With HSE, we obtain for a defect pair of the Si vacancy and a F-for-C substitution in 4H-carborundum (4H polytype, charge 0, spin 1/2, on the hexagonal site of C and the quasi-cubic site of Si, about C1 symmetry, nucleus: Si with 4 C at 1.83 to 1.90 Å, 1.83 Å from the atom with the most spin, the 2nd highest in isotropic coupling's size of 3 such) a spin density integrated over the atom's Voronoi cell of 0.004 electrons, a spin-up minus spin-down s occupation in the atom's PAW sphere of -0.003 electrons, a Np↑ − Np↓ in the atom's PAW sphere of -0.008 electrons and an atomic d spin population ρd (PAW sphere) of 0.009 electrons.
With r2SCAN on HSE06 geometries, we obtain for an interstitial Fe atom in sapphire (aluminum(III) oxide) (charge +3, spin 1/2, about Ci symmetry, nucleus: Fe with 6 O at 1.88 to 1.89 Å and 2 Al at 2.27 Å, part of the defect and with the most spin) a spin density integrated over the atom's Voronoi cell of 0.932 electrons.